crystal & space group & system & method & result \\
\hline
NbTi$_3$Sb$_2$P$_2$ & P3m1 & -1.5% uniaxial strain parallel to [0001] & WC & density of states within about 0.2 eV of the Fermi level 0.420 states/eV per atom \\
InRhTe$_2$ (indium rhodium telluride) & R-3m & - & AM05 & energy of formation -0.12 eV per atom \\